Formula & System & Method & Remark & Result \\
\hline
nitrogen-on-oxygen substitutional defect in amorphous indium-gallium-zinc oxide (In:Ga:Zn molar ratio of 1:1:4) & at an O site originally bonded to Zn at 1.94 Å, Zn at 1.99 Å, Zn at 2.01 Å, Zn at 2.02 Å & DFT-r2SCAN & a learned potential made the glass; not checked against measurements, and a related check on crystals missed; a single hole may be bound too weakly; one site in one model; may include the glass's own relaxation; in a larger cell the conduction band may take its electrons & acceptor level (0/−) below E$_c$ 0.33 eV; acceptor level (0/−) above E$_v$ 0.92 eV \\
O interstitial in 1:4:1 (In:Ga:Zn) amorphous In-Ga-Zn oxide & at a site where it rests at charge 0 as a peroxide ion, with O bonded to Ga at 1.85 Å, and O bonded to Ga at 1.87 Å, Ga at 2.26 Å & HSE06 (relaxed in HSE06) & a learned potential made the glass; not checked against measurements, and a related check on crystals missed; the RPA puts such levels lower in energy; one site in one model; includes a lasting rearrangement of the glass & transition level (0/2−) below E$_c$ 1.44 eV \\
O interstitial in 2:1:2 (In:Ga:Zn) amorphous In-Ga-Zn oxide & mean over sites & HISS & a learned potential made the glass; not checked against measurements, and a related check on crystals missed & transition level (0/2−) below E$_c$ 1.15 eV; transition level (0/2−) above E$_v$ 2.07 eV \\
an interstitial O2 molecule in amorphous In-Ga-Zn oxide (In:Ga:Zn = 1:3:2) & at a site beside a void where it rests at charge 0 as a triplet O2 molecule, with O bonded to no metal, and O bonded to no metal & HSE06 (relaxed in HSE06) & a learned potential made the glass; not checked against measurements, and a related check on crystals missed; one site in one model & transition level (0/2−) below E$_c$ 0.53 eV; acceptor level (0/−) below E$_c$ 0.69 eV; double acceptor level (−/2−) below E$_c$ 0.38 eV \\
O interstitial in 1:1:2 (In:Ga:Zn) amorphous In-Ga-Zn oxide & at a site where it rests at charge 0 as a peroxide ion, with O bonded to Zn at 2.01 Å, In at 2.17 Å, and O bonded to Zn at 1.97 Å, In at 2.29 Å & HSE06 (relaxed in HSE06) & a learned potential made the glass; not checked against measurements, and a related check on crystals missed; the RPA puts such levels lower in energy; one site in one model; includes a lasting rearrangement of the glass & transition level (0/2−) below E$_c$ 0.95 eV \\
O$_2$_i molecule in a-In-Ga-Zn-O at an In:Ga:Zn atomic ratio of 3:1:2 & mean over sites beside voids & DFT-r2SCAN & a learned potential made the glass; not checked against measurements, and a related check on crystals missed & transition level (0/2−) below E$_c$ 0.26 eV; acceptor level (0/−) below E$_c$ 0.32 eV; double acceptor level (−/2−) below E$_c$ 0.15 eV \\
O interstitial in 3:2:1 (In:Ga:Zn) amorphous In-Ga-Zn oxide & at a site where it rests at charge 0 as a peroxide ion, with O bonded to In at 2.13 Å, and O bonded to In at 2.26 Å, In at 2.36 Å, In at 2.37 Å & DFT-HSE06 & a learned potential made the glass; not checked against measurements, and a related check on crystals missed; the RPA puts such levels lower in energy; one site in one model & transition level (0/2−) below E$_c$ 0.60 eV \\
nitrogen-on-oxygen substitutional defect in amorphous indium-gallium-zinc oxide (In:Ga:Zn molar ratio of 2:3:1) & at an O site originally bonded to Ga at 1.86 Å, Zn at 2.05 Å, In at 2.10 Å, In at 2.30 Å & DFT-r2SCAN & a learned potential made the glass; not checked against measurements, and a related check on crystals missed; the RPA puts such levels lower in energy; one site in one model & transition level (+/−) below E$_c$ 0.61 eV \\
interstitial H in amorphous InGaZnO4 of low density (5.24 g/cm³) & 168-atom sample no. 2 & DFT-r2SCAN & a learned potential made the glass; not checked against measurements; the RPA puts such levels lower in energy & (+1/-1) transition level below the conduction band minimum (most stable site for each charge state, hydride only for charge -1) -0.88 eV \\
amorphous indium gallium oxide (1:1 In:Ga) with one O replaced by N & at an O site originally bonded to Ga at 1.84 Å, Ga at 1.84 Å, In at 2.18 Å & DFT-r2SCAN & a learned potential made the glass; not checked against measurements, and a related check on crystals missed; a single hole may be bound too weakly; one site in one model & acceptor level (0/−) below E$_c$ 0.12 eV; acceptor level (0/−) above E$_v$ 1.63 eV \\
amorphous gallium zinc oxide (Ga:Zn = 1:1 in atomic ratio) with interstitial hydrogen & 162-atom sample no. 6 & DFT-HSE06 & a learned potential made the glass; not checked against measurements; the RPA puts such levels lower in energy & (+1/-1) transition level below the conduction band minimum (most stable site for each charge state, hydride only for charge -1) -0.43 eV; +1/-1 transition level depth below the conduction band edge, from the global-minimum site of each charge state -0.31 eV \\
amorphous indium zinc oxide (2:1 In:Zn) with one O replaced by N & at an O site originally bonded to Zn at 1.90 Å, In at 2.05 Å, In at 2.08 Å & DD-PBE0 & a learned potential made the glass; not checked against measurements, and a related check on crystals missed; a single hole may be bound too weakly; one site in one model; includes a lasting rearrangement of the glass & acceptor level (0/−) below E$_c$ 0.81 eV; acceptor level (0/−) above E$_v$ 1.78 eV \\